Calculated properties

HSE06 gives ReSi2O3(PO4)3 in No. 2 a calculated direct band gap of 3.77 eV, a calculated SOC-corrected band gap of 3.67 eV and a calculated minimum direct band gap with spin-orbit coupling of 3.69 eV. r2SCAN shifted to the HSE06 gap gives K2TlLaF8 in No. 10 a long-wavelength index of refraction of 1.54, an electronic part of the relative permittivity (ε_el) of 2.39, a RI at 589 nm of 1.56, a long-wavelength birefringence of 0.026, a birefringence at 589 nm of 0.029 and an Abbe value of 48. r2SCAN predicts that Ca3AgAl3Sn2 in No. 189 has an electric field gradient V_zz at Ca of -0.90 ×10²¹ V/m², an asymmetry parameter of the electric field gradient at Ca of 0.55, a magnitude of C_Q(Ca) of 0.889 MHz, a max. NQR freq. (Ca) of 0.184 MHz, an electric field gradient V_zz at Ag of -1.94 ×10²¹ V/m² and an asymmetry parameter of the electric field gradient at Ag of 0.00. r2SCAN predicts that Na4CeO4 in C2/m has a mean atomic volume of 15.4 Å^3/atom. r2SCAN predicts that HfSi in No. 63 has a Hf-5d N(E_F) per eV per Hf atom of 0.34 and a Si-3p N(E_F) per eV per Si atom of 0.060. r2SCAN predicts that Ru2Rh in Cm has an energy width ΔE of the hyperbolic window of 0.00 eV and a mean imaginary part of the interband dielectric function from 800 to 2500 nm of 75. r2SCAN gives BaAuGa2Ge in P4mm a L* value of 79, a redness (a*) of 2, a CIE 1976 b* coordinate of 4 and a C* value in CIELAB color space of 5. r2SCAN+rVV10 gives C38H34Br2P2Pd in P-1 a ΔE(VB1–VB2) of 0.05 eV. r2SCAN gives Ti5FeZn4 in P4/mmm a shortest Ti–Fe distance of 2.57 Å and a shortest Ti–Zn distance of 2.72 Å. r2SCAN gives LaCu2In2 in No. 139 a NN Cu–Cu separation of 2.42 Å, a shortest Cu–In distance of 2.71 Å and a shortest La–Cu distance of 3.30 Å. r2SCAN gives Rb2GdIrO6 in Fm-3m a bare plasma frequency ω_pl of 1.33 eV, an rms band velocity at the Fermi level of 1.35 ×10⁵ m/s and a ρλ of 39.6 ×10⁻¹⁶ Ω m². r2SCAN gives La4GaSnO in No. 63 an electric field gradient V_zz at O of 2.94 ×10²¹ V/m², an asymmetry parameter of the electric field gradient at O of 0.02, a magnitude of C_Q(O) of 1.82 MHz and a max. NQR freq. (O) of 0.545 MHz.